Calculated properties

Ti2Ge3As (Amm2), (102) surface
functional: r²SCAN
surface formation energy: 0.62 J m-2

AlScCa<sub>2</sub>O<sub>5</sub> (Pnma, orthorhombic), (101) facet
functional: r²SCAN
surface formation energy: 1.38 J m-2

URb<sub>2</sub>Br<sub>6</sub> (P2<sub>1</sub>/c, monoclinic)
functional: r²SCAN+U
B<sub>0</sub>: 7 GPa

zinc-blende boron phosphide
functional: r²SCAN
net magnetization: 0.00 μB per atom

ZnCu<sub>2</sub>Ca<sub>2</sub>SrSi<sub>3</sub> (Cmcm, orthorhombic)
functional: DFT-LDA
shear modulus: 39 GPa
tensile modulus: 99 GPa

pentavanadium octasulfide (V<sub>5</sub>S<sub>8</sub>) (C2/m, monoclinic), (100) facet
functional: PET-MAD
adsorption energy of intact H<sub>2</sub>O from a machine-learned potential, with geometries optimized by the same potential: -0.53 eV

CuSi<sub>2</sub>N<sub>3</sub> (Cmc2<sub>1</sub>, orthorhombic)
functional: r²SCAN
net magnetization: 0.00 μB per atom

SnNiF<sub>8</sub> (C2/m, monoclinic), (100) facet
functional: r²SCAN+rVV10
IE (semilocal DFT): 10.11 eV
semilocal EA: 9.46 eV

copper indium diselenide (CuInSe<sub>2</sub>) (C2/m, monoclinic)
functional: r²SCAN+rVV10
mean surface energy of the equilibrium morphology: 0.37 J m-2
fraction of the Wulff shape covered by the predominant {hkl} family: 41 %
flatness of the equilibrium crystal shape: 1.59
particle elongation (Gibbs–Wulff construction): 1.04
sphericity (Wulff construction): 0.86
formation energy at a particle size of 5 nm: -0.386 eV/atom

BeReTa (Cmcm, orthorhombic), (021) facet
functional: r²SCAN
remark: on (021), next to Ta
r2SCAN activation energy for CH<sub>4</sub> dissociation from the gas phase: 0.19 eV
r2SCAN activation energy for dissociation of adsorbed CH<sub>4</sub>: 0.53 eV
r2SCAN transition-state energy for CH<sub>4</sub> dissociation: 0.19 eV

NiFe<sub>3</sub>Zr<sub>2</sub> (R-3m, rhombohedral), (01-15) facet
functional: r²SCAN
surface formation energy: 2.32 J m-2

NbSi2 (Cmcm), (010) surface, slab: large
functional: learned potential, on a structure that it relaxed and DFT didn't
H adsorption energy from a machine-learned potential (geometry optimized with that potential, not DFT): -0.39 eV

Al<sub>3</sub>Np (Pm-3m, cubic)
functional: r²SCAN, from the Fermi surface
⟨ħω_p⟩: 3.63 eV

Sr2Cu2CoO2S2 (I4/mmm)
functional: r²SCAN
particle elongation (Gibbs–Wulff construction): 1
flatness of the equilibrium crystal shape: 1.18
fraction of the Wulff shape covered by the predominant {hkl} family: 45 %
mean surface energy of the equilibrium morphology: 0.78 J m-2
formation energy at a particle size of 5 nm: -1.467 eV/atom
sphericity (Wulff construction): 0.95

WC-type molybdenum monocarbide, isolated Cu solute atom
functional: DFT-LDA
E<sub>sol</sub>(Cu): 3.81 eV
Cu solution enthalpy at saturation: 3.81 eV
change in supercell volume due to one Cu atom: -1.2 Å3
enthalpy of solution at saturation relative to that from the pure element: 0.00 eV

AgCuSb2Se4 (P21/m)
functional: r²SCAN+D4
B<sub>0</sub>: 42 GPa